At the N12 level, La2CrAl3 (P63/mmc) (remark: doubtful: it includes the strain energy of another functional's geometry) shows an energy of formation of -0.3 eV/atom. At the DFT-HSE06 level, orthorhombic Ge2 Hf1 Zr1 (Pmc2_1, no. 26) (remark: doubtful: it includes the strain energy of another functional's geometry) shows an energy of formation of -0.8 eV/atom. According to r²SCAN+D4, a neutral Br-site vacancy (VBr) in orthorhombic Ba1 Br1 Cl1 (Pnma, no. 62) (relative to the pure elements, supercell of 24 atoms) has a defect formation energy of 4.5 eV. According to DFT-r2SCAN, monoclinic Cl1 Si15 (Cm, no. 8) (dopant pair: middle) (remark: doubtful: it includes the strain energy of another functional's geometry) has an interaction energy of the pair (negative for attraction) of -2.581 eV. At the PBEsol+DMFT level, rhombohedral Cu1 Ni2 Ru1(11-20) surface (R3m, no. 160) (6.4 Å thick layer) shows a largest lasting moment of a d shell in the paramagnet of 0.574 μB, a largest instantaneous moment of a d shell of 1.687 μB and a mass enhancement of the quasiparticles of 2.132. According to DFT-PBEsol, tetragonal Co1 Pd3(110) surface (P4/mmm, no. 123) (5.7 Å thick layer) has a surface energy of 2.1 J/m2. According to DFT-PBEsol, a (010) film of FeCo2B (about 10 Å thick, with Mn for the outermost Co) has a calculated band gap of 0.0 eV. According to DFT-r2SCAN, vanadium on the Re site in rhombohedral Li2 O3 Re1 (R-3c, no. 167) (1 out of 8) has a substitution energy of -4.1 eV. According to DFT-PBEsol, the (100) surface of ThCr2Si2-type HoFe2Si2 (I4/mmm) (3.9 Å film) (remark: doubtful) has a density of states within about 0.2 eV of the Fermi level of 1.680 states/eV per atom and a spin polarisation near the Fermi level of -62.73 %. At the MACE-MPA-0 (machine-learned potential) level, orthorhombic Dy1 In5 Pd1 Y2 (Amm2, no. 38) shows a bulk modulus of 61 GPa. According to GFN1-xTB (tight binding), As on the C site (AsC) in orthorhombic C1 Ge5 Si2 (Cmm2, no. 35) (1 out of 4) has a density of states within about 0.4 eV of the Fermi level of 0.206 states/eV per atom. According to HSE06+D3, ScPoBr (Pmmn) has a volume of 32 Å³/atom. At the r²SCAN+D3(BJ)-ATM level, a neutral In antisite on the Pd site (InPd) (site 3 of 5) in tetragonal In1 Pd14 Zr1 (P4/mmm, no. 123) (32-atom simulation cell) shows a density of states within about 0.4 eV of the Fermi level of 0.834 states/eV per atom. At the DFT-r2SCAN level, hexagonal Cu1 Ge1 Ni6 (P-6m2, no. 187) shows a density of states within about 0.4 eV of the Fermi level of 0.943 states/eV per atom, a spin polarisation near the Fermi level of -52.70 % and a largest spin moment on one atom of 0.418 μB. According to DFT-HSE06, rhombohedral F3 H1 Mg8 N4 (R-3m, no. 166) (remark: doubtful: the cell and its end members may not have kept one structure) has an energy of mixing from Mg2NF and Mg2NH in the Fd-3m structure of 2.776 meV/atom. According to DFT-r2SCAN, a neutral Ga-site vacancy (VGa) (site 2 of 4) in monoclinic Al3 Ga4 N5 P2 (Cm, no. 8) (relative to the pure elements, supercell of 28 atoms) has a defect formation energy of 6.0 eV. At the r²SCAN+SOC level, a neutral Zn-site vacancy (VZn) (site 2 of 4) in monoclinic La1 Mg4 Zn8 (C2/m, no. 12) (26-atom simulation cell) shows a density of states within about 0.4 eV of the Fermi level of 0.322 states/eV per atom. At the r²SCAN+SOC level, trigonal Ga3 N1 P1 Sb1(11-20) surface (P3m1, no. 156) (3.7 Å thick layer) shows an electron affinity of 3.5 eV. According to DFT-r2SCAN, cubic Cr1 Ir3(311) surface (Pm-3m, no. 221) (6.8 Å thick layer) has a mean distance to the nearest neighbour of 2.586 Å, a distance between the film's outermost nuclei of 5.505 Å and a shortest distance between two atoms of 2.555 Å. At the DFT (LDA) level, a neutral Ga antisite on the Zn site (GaZn) in tetragonal Ga1 Ti2 Zn1 (P4/mmm, no. 123) (relative to the pure elements, supercell of 32 atoms) (remark: doubtful: it includes the strain energy of another functional's geometry) shows a defect formation energy of -0.6 eV. At the SOGGA level, TaFe (Pm-3m) shows a density of states within about 0.4 eV of the Fermi level of 0.821 states/eV per atom, a spin polarisation near the Fermi level of 56.82 % and a largest spin moment on one atom of 1.139 μB. At the DFT-r2SCAN level, tetragonal Ir1 Si1 Sr1 (P4/nmm, no. 129) shows a lattice constant a of 4.093 Å and a lattice constant c of 8.853 Å. According to optB86b-vdW, trigonal Pb2 Se1 Sn1 Te2(11-20) surface (P3m1, no. 156) (8.9 Å thick layer) has a calculated band gap of 0.8 eV. At the DFT-r2SCAN level, orthorhombic Cd2 S2 Te1 Zn1(100) surface (Imm2, no. 44) (6.2 Å thick layer) (remark: doubtful: the cells may differ in a second way, such as a distortion that only some of them made, so their differences needn't come from the stated change) shows an ionization energy of 5.7 eV.